Calculated properties

Compound & Space group & Case & Functional & Remark & Result \\
\hline
single Nb adatom at a square-microfacet (A-type) step on the Pt(111) surface & - & - & transition-state theory on RPBE with PBEsol's prefactor & the same calculation in r2SCAN+rVV10 missed its lab check on barriers; the adatom is metastable, as it's lower once it enters or rearranges the surface & hopping rate per path for step descent at 25 °C 1.9e-08 s⁻¹; hopping rate per path for step descent at 100 °C 0.00023 s⁻¹; hopping rate per path for step descent at 250 °C 10 s⁻¹; hopping rate per path for step descent at 400 °C 3900 s⁻¹ \\
Ge at the coincidence boundary between Mo (110) and TiN (001) & - & solute coverage 1 atom per 0.84 nm², 12:10 coincidence cell, 26.2° rotation, TiN strained -1.9% and -4.1% & DFT-PBEsol & the same calculation in r2SCAN missed its lab check; an idealized interface, with no sites tried inside the TiN; the fracture surfaces are metastable & effect of solute on work of separation, per solute atom, Rice-Wang (positive = cohesion-enhancing, negative = embrittling), Mo-side fracture surface carrying the solute -1.74 eV \\
monoclinic zirconia & - & Sc$_\text{Zr}$-Mg$_\text{Zr}$ complex, lowest-energy configuration for each charge state & DFT-HSE06 & not checked against measurements & ΔE$_{form}$ at ε$_{vol}$ = -1.5% (hydrostatic), q = -1, E$_F$ at VBM -12 meV; ΔE$_{form}$ at ε$_{vol}$ = +1.5% (hydrostatic), q = -1, E$_F$ at VBM 48 meV; formation energy at -2% (001) biaxial strain relative to the unstrained crystal, charge state -1, Fermi level at the valence band maximum 19 meV; formation energy at +2% (001) biaxial strain relative to the unstrained crystal, charge state -1, Fermi level at the valence band maximum -35 meV; strain-induced shift in formation energy for charge state q = -1 with E$_F$ at the valence band maximum, uniaxial stress along [100], ε = -1% 57 meV; strain-induced shift in formation energy for charge state q = -1 with E$_F$ at the valence band maximum, uniaxial stress along [100], ε = +1% -51 meV \\
SiMe3(NMe2) adsorbed on fluorinated rutile SnO2(110), with 4.7 terminal F and 4.7 bridging F per nm² & - & coverage 0.78 × 10¹⁴ cm⁻², molecular state & r2SCAN+rVV10 & the gap nearly closes, so it's sensitive to the cell and method; at best metastable, as a reacted form is lower in r2SCAN+rVV10 & nonlocal correlation contribution to the adsorption energy (dispersion) -0.48 eV \\
reaction RuCl2(CO)3* → RuCl2(CO)2* + CO* on Ru/Si-terminated CsCl-type RuSi(110) precovered with 3.1 N(CH3)2 per nm² & - & surface cell area 0.97 nm² & rev-vdW-DF2 & this method missed its lab check on clean surfaces' barriers; the surface itself rearranges; the layer rearranges into a higher form than its reference, and a lower one may exist; further bonds break past the saddle & E$_a$ from the adsorbed reactant 0.67 eV; E$_{TS}$ relative to the gas-phase reactant -2.47 eV; transition-state energy relative to that on the clean surface, both referenced to the gas phase 0.18 eV \\
Ni segregant at the N-terminated Mo(110)/WC-type TaN(0001) coincidence interface & - & solute on the most compressed Mo site, one per 1.05 nm², 15:14 cell match, 0.4° rotation, TaN strain 1.4% and -0.7% & DFT-r2SCAN & not checked against measurements; an idealized interface, with no sites tried inside the TaN & energy of the segregated solute minus that of the solute on a substitutional site in bulk Mo 0.41 eV \\
amorphous In-Ga-Zn oxide (In:Ga:Zn = 3:1:2) & - & O atom (bonded to 2 In and 2 Zn; 3.78 Å from the defect) at interstitial H (charge -1; as a hydroxyl; nearest metals Zn at 2.4 Å, Zn at 2.5 Å, Ga at 2.9 Å, Ga at 3.2 Å and In at 3.3 Å) & HSE06 on r2SCAN geometries & such values missed their lab check; a learned potential made the glass; it may ionize in a larger cell; metals trap two of the electrons, and in HSE06 such forms are almost never as stable as charge +1; includes a lasting rearrangement of the glass & electric quadrupole coupling constant C_Q of the O-17 nucleus -1.74 MHz \\
protolytic elimination of H$_2$ from GeH$_4$ + CH$_3$C(O)OH to form GeH$_3$OC(CH$_3$)(O) in the gas phase & - & - & ωB97X-D3(BJ) & - & entropy of reaction at 298 K and 1 bar -25.5 J/(mol K); ZPE correction to ΔH$_{rxn}$ -15.8 kJ/mol \\
antipolar Pbca-Hf$_{0.5}$Zr$_{0.5}$O$_2$ with 3.12% of the host cations replaced by germanium and 3.12% by cerium & - & unstressed, disorder represented by a single Hf$_{15}$Zr$_{15}$GeCeO$_{64}$ quasirandom cell & r2SCAN+rVV10 & - & cell volume normalised by the number of cation sites 33.32 Å3 \\
amorphous In-Ga-Zn oxide (In:Ga:Zn = 10:1:1) & - & O atom (bonded to 2 In and 1 Ga; 3.22 Å from the defect) at an O vacancy with one H 2.5 Å away (charge -1; as H on metal; the missing O was bonded to 3 In and 1 Ga; the metals nearest to the vacant site are Ga at 1.6 Å, In at 2.1 Å, In at 2.2 Å, In at 2.4 Å and In at 3.6 Å) & DFT-r2SCAN & not checked against measurements; a learned potential made the glass; the structure isn't a minimum in HSE06; metals trap two of the electrons, and in HSE06 such forms are almost never as stable as charge +1; without the cell's charged background, about 0.2 eV higher per unit of positive charge; with the core hole its sign may differ & initial-state O 1s core-level binding energy shift relative to the O average in the defect-free film -0.26 eV; ΔE$_B$(O 1s, initial state) with respect to the same site in the defect-free cell -0.09 eV \\
CuAu-type In$_{0.5}$Ga$_{0.5}$As & - & point defect Ag$_\text{Ga}$, total spin moment of 0 μB in the 0 charge state and 1 μB in the -1 charge state & DFT-HSE06 & the spin is unsure; such values missed their lab check & emission FWHM at 0 K for electron capture in charge state 0 0.07 eV \\
hydroxylated α-cristobalite SiO$_2$(101) (single silanols, 4.9 OH/nm²) & - & reaction O-H* + [Cu(iPr-amd)]2 → O-Cu2(iPr-amd)* + HiPr-amd (first ligand exchange; iPr-amd = N,N'-diisopropylacetamidinato), 1.63 nm² supercell & HSE06-D3(BJ)//r2SCAN+rVV10 & not checked against measurements & energy of adsorption of the unreacted species (exothermic taken as negative) -1.79 eV; reaction energy with reactants and products at infinite separation -0.09 eV; ΔE$_{rxn}$ (separated reactants → separated products, best site found) -0.19 eV; reaction energy ΔE from non-interacting reactants to adsorbed products, desorption not included -1.30 eV; energy change on desorption of the product molecule (adsorbed → gas) 1.20 eV \\
gallium nitride (GaN) & - & point defect Pt$_\text{i}$, defect charge +3, electron spin 1/2, point symmetry ~C1 & DFT-HSE06 & this charge is never the stable one & net unpaired spin on all gallium atoms combined 0.03 electrons; net unpaired spin on all nitrogen atoms combined 0.50 electrons; net unpaired spin on all platinum atoms combined 0.47 electrons \\
BiSbTe$_3$ & P2/m & point defect P$_\text{Bi}$, alloy with ordered site occupancies, growth conditions best suited to forming the defect, μ_P − μ_P(elemental) = 0 eV, μ_Bi − μ_Bi(elemental) = -0.67 eV & r2SCAN+rVV10 with HSE06 band edges & an unsure finite-size correction; not checked against measurements & formation energy at the VBM for charge state 0 0.61 eV; formation energy for E$_F$ in the middle of the band gap 0.61 eV \\
wurtzite AlN with Mg on 8.33% of the cation sites and Si on 8.33% of the cation sites & - & (0001) film at -2% biaxial strain, one quasi-random Al40Mg4Si4N48 cell, lowest unconstrained path found for polarization reversal in 48 formula units & r2SCAN+rVV10 & - & average volume per cation in the transition-state structure 20.65 Å3; c/a ratio at the transition state 1.686; calculated E$_g$ (at the transition state) 4.0 eV \\
C on O's site with added H near the interface of amorphous HfO2 on amorphous InGaZnO4 & - & 1.0 Å into the amorphous InGaZnO4 from interface 2 & DFT-r2SCAN & one site in one model; one charge is only metastable; includes a wider rearrangement of the stack; the same calculation in HSE06 missed its lab check & E$_t$ − E$_v$ (+3/+2), a-InGaZnO$_4$ 2.62 eV \\
HfZrO4 & Pc & Rh on Hf's site, polar orthorhombic phase, Hf and Zr in alternate (001) planes, charge 0, spin 1/2, about C1 symmetry, nucleus: Zr with 7 O at 2.06 to 2.29 Å, 3.62 Å from the atom with the most spin & r2SCAN on HSE06 geometries & hardly checked against measurements for such a metal; the isotropic part lacks core polarization; in a test radical the isotropic part was over 25% off the all-electron value & b(⁹¹Zr) (axial hf coupling, A∥ = a + 2b) -2.57 MHz \\
bare monoclinic HfO2(-111) & - & reaction H2 → H* + H* (dissociative adsorption), 1.31 nm² cell & HSE06-D3(BJ)//r2SCAN+rVV10 & not checked against measurements & energy of adsorption of the unreacted species (exothermic taken as negative) -0.21 eV; reaction energy ΔE$_r$ with respect to the isolated reactants 0.08 eV; ΔE$_r$ (separated reactants → product) at the best site found -0.02 eV \\
adsorbate-free ZrN(100) & - & ordered monolayer of the carboxylic acid C11H5F17O2 (R-COOH → RCOO* + ½ H2, R = 1H,1H,2H,2H-perfluorodecyl), coverage 2.73 molecules nm⁻², 2 per surface cell & optB88-vdW on rev-vdW-DF2 geometries & not checked against measurements & reaction energy per molecule relative to the uncoated surface and gas-phase molecules (negative = favorable) -4.18 eV \\
bare Ag(111) & - & ordered monolayer of the phosphonic acid C6H2F5O3P (R-PO(OH)2 → RPO3H* + ½ H2, R = pentafluorophenyl), 2.78 molecules per nm², 1 per cell & optB88-vdW on rev-vdW-DF2 geometries & this kind of calculation missed its lab check; such changes were mostly too negative; noisy by about 0.05 eV & Φ$_{coated}$ − Φ$_{uncoated}$ 0.76 eV \\
W(110), with half a layer of O in threefold hollows (2×1) & - & surface W atom (bonded to O and 10 W, and to C of the adsorbate; 1.1 Å below the adsorbate-free surface's top heavy atom; one of 2 alike) beside reacted Mo(CO)6 (split into C5MoO5 (on O) and CO (on W)), coverage 0.88 per nm² & r2SCAN on r2SCAN+rVV10 geometries & other products may be lower & Q$_{Bader}$ of W (ground state) 0.67 e; Bader charge on W in the core-hole state, including the charge of the hole 0.12 e; initial-state ΔBE(W 4f7/2) range across like atoms (max − min) 0.06 eV \\
wurtzite-phase AlN (0001) layer between two grounded Ni-terminated NiSi$_2$ (001) contacts & - & 8 cation planes thick, fluorite-type NiSi2 strained to fit the film, abrupt single-domain model, polarized from bottom to top, with one N vacancy in the outermost layer at the bottom interface, one per 75 Å², neutral cell, planes counted from the interface that the polarization points away from & r2SCAN+rVV10 & not checked against measurements; an electrode reconstructed & electronic density of states D(E$_F$) in cation layer 7 0.0023 per eV per cation; electronic density of states D(E$_F$) in cation layer 8 0.012 per eV per cation \\
CO on As-S-dimer-terminated GaAs(100) with (2×2) periodicity & - & coverage 0.78 × 10¹⁴ cm⁻², molecular state & r2SCAN+rVV10 & not checked against measurements; a bond of the surface opens & E$_{ad}$ (negative values indicate attraction to the surface) -0.32 eV \\
gaseous Ga(OAc)3 & - & name: tris(acetato)gallium & binary-encounter-Bethe (BEB) theory on G0W0 levels//ωB97X-D3(BJ) & not checked against measurements & total EI cross section (12 eV) 0.217 Å²; total EI cross section (15 eV) 1.87 Å²; total EI cross section (20 eV) 6.72 Å²; total EI cross section (30 eV) 14.8 Å²; total EI cross section (50 eV) 22.7 Å²; total EI cross section (70 eV) 25.3 Å² \\
reaction Ru(tmm)(CO)3(g) + 13/3 O2(g) → Ru(s) + 4 CO2(g) + 3 CO(g) + 7/3 H2(g) + 2/3 H2O(g) & - & tmm: trimethylenemethane & CCSD(T) with measured sublimation enthalpies & - & enthalpy of reaction at 298 K -17.23 eV \\
bilayer of H-WSTe (Te-W-S from the bottom) on H-WSTe (S-W-Te from the bottom) sliding from AbA BcB to AbA CaC stacking & - & sites labeled bottom to top, uppercase for anions and lowercase for cations & rev-vdW-DF2 & not checked against measurements; sensitive to the choice of valence shells & interlayer adhesion energy 22.53 meV/Å^2; energy barrier for interlayer sliding 14.90 meV per unit cell; sliding energy barrier per unit area 1.537 meV/Å^2; peak interlayer shear stress τ$_{max}$ 401 MPa \\
In$_2$O$_3$(111) (bixbyite, clean surface) & - & Cl atom (in Cl3Si; bonded to Si; Cl-Si 2.10 Å) of reacted SiCl4 (split into Cl3Si (on O) and Cl (on In)), adsorption density 0.56 nm⁻² & r2SCAN+rVV10 & other products may be lower & height h above the top non-H atom of the adsorbate-free slab 1.6 angstrom \\
Si(100)-(2×1):H (one H per dimer atom) & - & reaction Si-H* + Ta(NtBu)(NEt2)3 → Si-Ta(NtBu)(NEt2)2* + HNEt2 (ligand exchange on a hydrogen-ended surface), 1.18 nm² supercell & rev-vdW-DF2//r2SCAN+rVV10 & not checked against measurements & overall kinetic barrier (largest E$_{later}$ − E$_{earlier}$ over all pairs of states, counting desorption) 0.90 eV \\
a parallel bilayer of CdCl2 on HfSe2 with its upper layer shifted 1/6 of the cell's long diagonal from AbC CaB stacking & - & sites lettered from the bottom, anions in capitals, strained to a common lattice, AbC AbC is at 1/3 & r2SCAN+rVV10 & not checked against measurements & stacking energy relative to AbC AbC 41.53 meV per unit cell; interlayer gap Δz between the interfacial atomic planes 3.460 angstrom; out-of-plane potential difference (top minus bottom, in vacuum) 65.1 mV \\
palladium monosilicide (PdSi) & Pnma & MnP-type phase, lattice parameters b < a < c, shear deformation in the (001)[010] system with relaxation of the other stresses & DFT-r2SCAN & - & ΔV/V$_0$ at shear strain γ = 1.4% 0.0 %; ΔV/V$_0$ at shear strain γ = 3.5% 0.1 %; ΔV/V$_0$ at shear strain γ = 7% 0.2 %; ΔV/V$_0$ at shear strain γ = 10.5% 0.4 % \\
C & Fd-3m & S on C's site next to S on C's site, charge -1, spin 1/2, about Cs symmetry, nucleus: C with 3 C at 1.50 to 1.52 Å and 1 S at 1.78 Å, 1.78 Å from the atom with the most spin, mean of 2 alike & DFT-HSE06 & - & smallest-magnitude principal value of the ¹³C hyperfine tensor 16.0 MHz; middle principal component of the carbon-13 HFC tensor (ordered by magnitude) 17.1 MHz; principal ¹³C hyperfine coupling constant of largest magnitude 27.2 MHz; core spin-polarisation contribution to the ¹³C Fermi contact term -2.54 MHz \\
perovskite SrZrO$_3$/BaZrO$_3$ (001) superlattice & - & repeated bilayers of 1 and 1 cation planes, free of stress, P21/m symmetry, pseudocubic axes chosen so that a ≤ b & DFT (LDA) & the same calculation in r2SCAN+rVV10 missed its lab check & soft-mode frequency ω$_s$ in the a direction 133 1/cm; wavenumber of the soft transverse optical phonon polarised along b 112 1/cm; soft phonon frequency for polarization along c 112 1/cm; ratio of the soft-mode dielectric strength to the ionic permittivity along a 0.26; fraction of the b-axis ionic permittivity due to the soft mode 0.16; ratio of the soft-mode dielectric strength to the ionic permittivity along c 0.16 \\